We ran r²SCAN on Ti3Mn3Ge2Si (space group P-62m) and found that its ρ is 5.99 g cm⁻³, its energy relative to the most stable decomposition products is -16 meV per atom, its cohesive energy (E_coh) is 4.64 eV atom⁻¹ and its Fermi-level density of states is 0.42 per eV per atom.
When MgSO3·5H2O (space group P1) is calculated with r²SCAN+rVV10, the ρ is 1.89 g cm⁻³, the energy relative to the most stable decomposition products is 37 meV per atom and the cohesive energy (E_coh) is 3.87 eV atom⁻¹.